Mg3ZnO4 [P4/mmm]
functional: LAK
volume: 9.5 Å³ per atom

Cd2MgTe4Zn [I-4]
functional: GGA-PBEsol
bulk modulus: 42 GPa

Ca3O8P2 [C2/m]
functional: HISS+SOC
calculated band gap: 8.54 eV

AgIn2PSe2 [I-4m2], (001) plane strained biaxially by +0.5%
functional: PET-MAD-S 1.6 (machine-learned potential)
remark: without LO-TO splitting
highest zone-center phonon: 306 cm⁻¹

TaCoGe [P63mc]
functional: HSE
volume: 14.2 Å³ per atom

C6Hf2Ta3V [P3m1]
functional: r2SCAN+SOC
density of states within about 0.4 eV of the Fermi level: 0.293 states/eV per atom

AlGaO2S2Zn [C2]
functional: HSE
highest zone-centre vibration of the computed cell: 708.6 cm⁻¹
energy of mixing from ZnGaAlS4 and ZnGaAlO4 in the I-4 structure: 75.91 meV/atom

AsO2Y2 [I4/mmm]
functional: SCAN+rVV10
formation energy: -3.04 eV per atom

CdHgTe3Zn [Imm2]
functional: r²SCAN
volume: 33.0 Å³ per atom

CuInTe2 [I-42d], -1.5% biaxial strain in the (110) plane
functional: r²SCAN
remark: without LO-TO splitting
highest zone-center phonon: 176 cm⁻¹

InO8ScW2 [P-3m1], external pressure of 8 GPa
functional: MACE-MPA-0 (machine-learned potential)
volume: 16.3 Å³ per atom

In2Al2As3Sb [R3m]
functional: GFN1-xTB (tight binding)
volume: 25.1 Å³ per atom

V2RhC [R3m]
functional: HSE
formation energy: -0.61 eV per atom

Al3As2GaSb2 [Pmm2]
functional: HSE
hole mass (harmonic mean over directions): 0.195 m_e
shear modulus (Hill average): 38.33 GPa
Young's modulus (Hill average): 95.78 GPa
highest zone-centre vibration of the computed cell: 358.0 cm⁻¹
energy of mixing from GaAl3As4 and GaAl3Sb4 in the Pmm2 structure: 36.09 meV/atom
Poisson's ratio (Hill average): 0.249

SrUO4 [R-3m]
functional: PBEsol+U
calculated smallest direct gap: 2.940 eV

As4Ga5Sb [R3m]
functional: r²SCAN
lattice constant a: 4.075 Å
lattice constant c: 49.94 Å
density: 5.342 g/cm³
mean distance to the nearest neighbour: 2.468 Å
shortest distance from Ga to its first shell of neighbours: 2.445 Å
longest distance from Ga to its first shell of neighbours: 2.644 Å

CdMg4Te5 [R3m]
functional: GGA-PBEsol
elastic constant C13: 25.98 GPa
elastic constant C33: 59.39 GPa
elastic constant C44: 10.46 GPa
Poisson's ratio (Hill average): 0.354
longitudinal speed of sound in a polycrystal: 3.574 km/s
transverse speed of sound in a polycrystal: 1.698 km/s

Al5Ni [C2/m]
functional: PET-OMAD-S (machine-learned potential)
shear modulus (Hill average): 42.27 GPa
Young's modulus (Hill average): 112.1 GPa
Poisson's ratio (Hill average): 0.326
longitudinal speed of sound in a polycrystal: 6.666 km/s
transverse speed of sound in a polycrystal: 3.385 km/s
elastic Debye temperature: 462.9 K

InN2Sc [R3m], +1.5% [0001] uniaxial strain
functional: HSE
calculated smallest direct gap: 2.241 eV

BaCaS3Sr [C2/m]
functional: HSE
hole mass (harmonic mean over directions): 0.548 m_e
energy of mixing from Ba2CaS3 and Sr2CaS3 in the P-3m1 structure: 13.80 meV/atom

AuCoMnPt [Pmmm]
functional: r²SCAN
remark: not the ground state; doubtful: the run may have ended in a false, metastable or unconverged electronic or spin state
spin polarisation near the Fermi level: -44.17 %

GeLi2MgTe4 [I-4], (001) plane strained biaxially by -1%
functional: r²SCAN
strain normal to the (001) plane: 1.269 %

BaSrZn2Sn2 [P-3m1]
functional: HSE
lowest optical phonon at the zone centre (negative if imaginary): 59.75 cm⁻¹

Ag3AlGa2O6 [C2/m]
functional: TASK
remark: doubtful
hole mass (harmonic mean over directions): 0.770 m_e